Calculated properties

We ran PET-MAD-S 1.6 (machine-learned potential) on a neutral N vacancy (next to 2 Mo and 4 W) in WMoN2 (space group Pmm2) (32-atom cell, from the pure elements) and found that its formation energy is 0.9 eV.

We ran PET-OMAD-S (machine-learned potential) on monoclinic SnGeSi4 (space group Cm) and found that its enthalpy of formation is 0.1 eV per atom.

We ran LDA on PbSn4Se5 (space group I4/mmm) and found that its polycrystalline shear modulus in the Voigt-Reuss-Hill approximation is 34.73 GPa, its Young's modulus (Voigt–Reuss–Hill average) is 87.29 GPa, its elastic modulus C11 is 104.3 GPa, its elastic modulus C12 is 63.50 GPa, its elastic modulus C13 is 11.77 GPa and its elastic modulus C33 is 155.7 GPa.

When a rhombohedral PbSnSSe(11-20) slab (space group R3m) (6.4 Å thick film) is calculated with LDA, the ionisation energy is 4.8 eV.

When cubic Sn3SiGe4 (space group P-43m) is calculated with PET-OMat-S (machine-learned potential), the polycrystalline shear modulus in the Voigt-Reuss-Hill approximation is 30.33 GPa, the Young's modulus (Voigt–Reuss–Hill average) is 75.77 GPa and the formation energy referenced to the F-43m phases of SiGe and SnGe is 31.17 meV atom⁻¹.

When a P-on-S substitution in thiospinel nickel cobalt sulfide (dopant: P, 12.5%) is calculated with LDA, the N(E) within ~0.4 eV of EF is 0.597 states/eV per atom.

When a 2D sheet of monoclinic Pt4SSe7 (space group Pm) (2 layers thick) is calculated with r2SCAN (remark: doubtful), the ionisation energy is 5.0 eV.

We ran PBE+D3 on a rhombohedral Hg2STe(11-20) slab (space group R3m) (4.3 Å thick film) (remark: doubtful: it includes the strain energy of another functional's geometry) and found that its surface formation energy is 0.2 J/m².

When HfTaC2 (space group P4/mmm) is calculated with rev-vdW-DF2, the N(E) within ~0.4 eV of EF is 0.239 states/eV per atom.

When a cubic ruthenium aluminide(001) slab (space group P213) (4.8 Å thick film) is calculated with LDA, the average nearest-neighbor distance is 2.446 Å, the slab thickness between the outermost nuclei is 3.220 Å and the minimum interatomic distance is 2.446 Å.

We ran LDA on an orthorhombic B3As2Sb(100) slab (space group Imm2) (5.2 Å thick film) and found that its vacuum work function is 5.6 eV.

When the (10-10) surface of ZrNiAl (space group P-62m) (11.9 Å film) is calculated with PBE, the computed E_gap is 0.0 eV.

When a neutral Sn vacancy in ilmenite-type manganese metastannate (calculated in a cell of 40 atoms) is calculated with PBE, the computed energy of the lowest unoccupied state relative to the highest occupied state is 0.000 eV.

We ran PBEsol on tetragonal tungsten trioxide (space group P4/nmm) and found that its computed max. energy gap near EF is 0.520 eV and its computed energy of the lowest unoccupied state relative to the highest occupied state is 0.520 eV. In experiments on WO3 (phase not stated), the band gap is 2.8 eV (orthorhombic).

We ran r2SCAN on a B-on-C substitution in hexagonal HfNbCN (space group P-6m2) (substitution level 1/8) (remark: doubtful: it includes the strain energy of another functional's geometry) and found that its substitution energy E_sub is 0.9 eV.

We ran PBE on a hexagonal silicon carbide(10-10) slab (space group P63/mmc) (9.9 Å thick film) and found that its vacuum work function is 6.0 eV. Measurements on SiC (phase not stated) find a work function of 3.5 eV (effective Richardson value, thermionic emission).